Simulation summary

Hf2ZrPt4Sb4 (space group I-42m), Sb vacancy, site 4e at 0 0 0.27 / hybrid DFT (HSE06) / (2−/3−) thermodynamic transition level above the valence band edge: 1.37 eV / (2−/3−) thermodynamic transition level below the conduction band edge: 0.10 eV
monoclinic Y2(CN2)3 (space group C2/m), Cu at an interstitial site / r²SCAN with HSE06 band edges / (2+/1+) thermodynamic transition level above the valence band edge: 0.43 eV / (2+/1+) thermodynamic transition level below the conduction band edge: 3.14 eV / (1+/0) thermodynamic transition level above the valence band edge: 2.65 eV / (1+/0) thermodynamic transition level below the conduction band edge: 0.92 eV / (0/1−) thermodynamic transition level above the valence band edge: 3.04 eV / (0/1−) thermodynamic transition level below the conduction band edge: 0.53 eV
cubic Ga7AlSb8 (space group F-43m), Si replacing Al / r²SCAN+rVV10 with HSE06 band edges / (1+/0) thermodynamic transition level above the valence band edge: 0.92 eV / (1+/0) thermodynamic transition level below the conduction band edge: 0.01 eV
monoclinic HfZrO4 (space group Pc), Sc replacing Hf adjacent to La replacing Zr, ordered mixed crystal / hybrid DFT (HSE06) / (0/2−) thermodynamic transition level above the valence band edge: 1.27 eV / (0/2−) thermodynamic transition level below the conduction band edge: 4.31 eV
monoclinic Hf3N4 (space group C2/m), Sc replacing Hf, Wyckoff site 4i, x = 0.23, y = 0, z = 0.73 / r²SCAN with HSE06 band edges / (0/1−) thermodynamic transition level above the valence band edge: 0.01 eV / (0/1−) thermodynamic transition level below the conduction band edge: 1.88 eV
high-temperature monoclinic BiPO4, F replacing O, reduced coordinates (0.37, 0.25, 0.6), position 2e / r²SCAN with HSE06 band edges / (1+/1−) thermodynamic transition level above the valence band edge: 3.89 eV / (1+/1−) thermodynamic transition level below the conduction band edge: 1.40 eV
orthorhombic Hg3CdS4 (space group Pmn21), Cd vacancy / r²SCAN+rVV10 with HSE06 band edges / (4+/2+) thermodynamic transition level above the valence band edge: 0.28 eV / (4+/2+) thermodynamic transition level below the conduction band edge: 0.61 eV / (2+/0) thermodynamic transition level above the valence band edge: 0.52 eV / (2+/0) thermodynamic transition level below the conduction band edge: 0.37 eV / (0/2−) thermodynamic transition level above the valence band edge: 0.65 eV / (0/2−) thermodynamic transition level below the conduction band edge: 0.24 eV
orthorhombic PbB4O7 (space group Pmn21), O vacancy, Wyckoff site 2a, x = 0, y = 0.76, z = 0.39 / DD-RSH-CAM (remark: further charges may be stable) / (2+/0) thermodynamic transition level above the valence band edge: 4.76 eV / (2+/0) thermodynamic transition level below the conduction band edge: 2.12 eV
α-SnO (space group P4/nmm), N replacing O adjacent to Ga replacing Sn / DFT (r2SCAN) / (0/2−) thermodynamic transition level above the valence band edge: 0.39 eV
orthorhombic HgCd2Te2Se (space group Cmc21), Li replacing Cd / hybrid DFT (HSE06) / (0/1−) thermodynamic transition level above the valence band edge: 0.03 eV / (0/1−) thermodynamic transition level below the conduction band edge: 0.98 eV
rhombohedral KTbS2 (space group R-3m), Ba replacing K / r²SCAN+rVV10 with HSE06 band edges (remark: 4f levels left out) / (1+/0) thermodynamic transition level above the valence band edge: 3.13 eV / (1+/0) thermodynamic transition level below the conduction band edge: 0.06 eV
tetragonal MgHg4S5 (space group I-4m2), S vacancy, on the 2c site with fractional coordinates (0, 0.5, 0.25) / DD-RSH-CAM (remark: further charges may be stable) / (2+/0) thermodynamic transition level above the valence band edge: 1.15 eV / (2+/0) thermodynamic transition level below the conduction band edge: 0.07 eV
ZrSiO4 (space group I41/amd), Y on Zr's site next to interstitial H / hybrid DFT (HSE06) / (0/2−) thermodynamic transition level above the valence band edge: 5.07 eV / (0/2−) thermodynamic transition level below the conduction band edge: 1.38 eV
ilmenite ZnSnO3, Zn antisite on the Sn site / r²SCAN with HSE06 band edges / (1−/2−) thermodynamic transition level above the valence band edge: 1.79 eV / (1−/2−) thermodynamic transition level below the conduction band edge: 1.56 eV
tetragonal Sr2ZnN2 (space group I4/mmm), Li replacing Zn / r²SCAN with HSE06 band edges / (0/1−) thermodynamic transition level above the valence band edge: 0.06 eV / (0/1−) thermodynamic transition level below the conduction band edge: 1.61 eV
Na2Cu4S3 (space group C2/m), Zn on Cu's site, site 4i at 0.09 0 0.01 / r²SCAN with HSE06 band edges (remark: further charges may be stable) / (1+/1−) thermodynamic transition level above the valence band edge: 0.62 eV / (1+/1−) thermodynamic transition level below the conduction band edge: 0.15 eV
B1 PbS, Fe replacing Pb / r²SCAN+rVV10 with HSE06 band edges / (1+/0) thermodynamic transition level above the valence band edge: 0.41 eV / (1+/0) thermodynamic transition level below the conduction band edge: 0.39 eV
α-GeTe, C replacing Te / DD-RSH-CAM (remark: further charges may be stable) / (0/1−) thermodynamic transition level above the valence band edge: 0.00 eV / (0/1−) thermodynamic transition level below the conduction band edge: 0.56 eV / (1−/2−) thermodynamic transition level above the valence band edge: 0.00 eV / (1−/2−) thermodynamic transition level below the conduction band edge: 0.56 eV
Lu3Ga5O12 (space group Ia-3d), O vacancy / r²SCAN with HSE06 band edges (remark: further charges may be stable) / (2+/1+) thermodynamic transition level above the valence band edge: 2.70 eV / (2+/1+) thermodynamic transition level below the conduction band edge: 2.51 eV / (1+/0) thermodynamic transition level above the valence band edge: 2.90 eV / (1+/0) thermodynamic transition level below the conduction band edge: 2.30 eV
La3InO6 (space group Cmc21), N on O's site, site 4a at 0 0.47 0.73 / hybrid DFT (HSE06) (remark: further charges may be stable) / (3+/2+) thermodynamic transition level above the valence band edge: 1.11 eV / (3+/2+) thermodynamic transition level below the conduction band edge: 3.17 eV / (2+/1+) thermodynamic transition level above the valence band edge: 1.59 eV / (2+/1+) thermodynamic transition level below the conduction band edge: 2.69 eV / (1+/0) thermodynamic transition level above the valence band edge: 2.11 eV / (1+/0) thermodynamic transition level below the conduction band edge: 2.17 eV
tetragonal BeCdGe2P4 (space group I-4), C replacing P / DD-RSH-CAM / (0/1−) thermodynamic transition level above the valence band edge: 0.04 eV / (0/1−) thermodynamic transition level below the conduction band edge: 1.71 eV
BaAgScS3 (space group Pnma), S vacancy, site 4c at 0.11 0.25 0.86 / DD-RSH-CAM (remark: further charges may be stable) / (2+/0) thermodynamic transition level above the valence band edge: 0.80 eV / (2+/0) thermodynamic transition level below the conduction band edge: 1.54 eV
orthorhombic HfSnO4 (space group Cmmm), O vacancy, Wyckoff site 4i, x = 0, y = 0.31, z = 0 / hybrid DFT (HSE06) (remark: further charges may be stable) / (2+/0) thermodynamic transition level above the valence band edge: 2.59 eV / (2+/0) thermodynamic transition level below the conduction band edge: 1.53 eV / (0/1−) thermodynamic transition level above the valence band edge: 4.10 eV / (0/1−) thermodynamic transition level below the conduction band edge: 0.01 eV
trigonal Mg2TeS (space group P3m1), H at an interstitial site / DD-RSH-CAM / (1+/1−) thermodynamic transition level above the valence band edge: 1.71 eV / (1+/1−) thermodynamic transition level below the conduction band edge: 1.38 eV
tetragonal CaAg2O4 (space group I41/a), N replacing O / r²SCAN with HSE06 band edges / (2+/1+) thermodynamic transition level above the valence band edge: 0.96 eV / (2+/1+) thermodynamic transition level below the conduction band edge: 1.52 eV
triclinic AgBi3O2(PO4)2 (space group P1), Bi vacancy, Wyckoff site 1a, x = 0.18, y = 0.59, z = 0.07 / r²SCAN with HSE06 band edges / (2−/3−) thermodynamic transition level above the valence band edge: 1.59 eV / (2−/3−) thermodynamic transition level below the conduction band edge: 2.13 eV
orthorhombic Ca4MgSi2N6 (space group Fddd), N vacancy, 16f site at (0.12, 0.49, 0.12) / r²SCAN with HSE06 band edges / (3+/2+) thermodynamic transition level above the valence band edge: 0.30 eV / (3+/2+) thermodynamic transition level below the conduction band edge: 3.34 eV / (2+/1+) thermodynamic transition level above the valence band edge: 0.67 eV / (2+/1+) thermodynamic transition level below the conduction band edge: 2.98 eV / (1+/0) thermodynamic transition level above the valence band edge: 2.66 eV / (1+/0) thermodynamic transition level below the conduction band edge: 0.98 eV
hexagonal LiTaO2 (space group P63/mmc), Li vacancy / r²SCAN with HSE06 band edges / (0/1−) thermodynamic transition level above the valence band edge: 0.05 eV / (0/1−) thermodynamic transition level below the conduction band edge: 2.64 eV
zinc-blende ZnSe, In replacing Zn adjacent to Cl replacing Se / hybrid DFT (HSE06) / (2+/0) thermodynamic transition level above the valence band edge: 1.62 eV / (2+/0) thermodynamic transition level below the conduction band edge: 0.80 eV
half-Heusler NbRuSb, Se replacing Sb / r²SCAN with HSE06 band edges (remark: further charges may be stable) / (1+/0) thermodynamic transition level above the valence band edge: 1.01 eV / (1+/0) thermodynamic transition level below the conduction band edge: 0.00 eV
tetragonal Sc2WO6 (space group P42/mnm), Zr replacing Sc / hybrid DFT (HSE06) (remark: further charges may be stable) / (1+/0) thermodynamic transition level above the valence band edge: 3.28 eV / (1+/0) thermodynamic transition level below the conduction band edge: 0.65 eV
tetragonal B2CS (space group I-42d), C vacancy / hybrid DFT (HSE06) (remark: further charges may be stable) / (2+/0) thermodynamic transition level above the valence band edge: 0.95 eV / (2+/0) thermodynamic transition level below the conduction band edge: 1.27 eV / (0/1−) thermodynamic transition level above the valence band edge: 1.87 eV / (0/1−) thermodynamic transition level below the conduction band edge: 0.35 eV / (1−/2−) thermodynamic transition level above the valence band edge: 2.15 eV / (1−/2−) thermodynamic transition level below the conduction band edge: 0.07 eV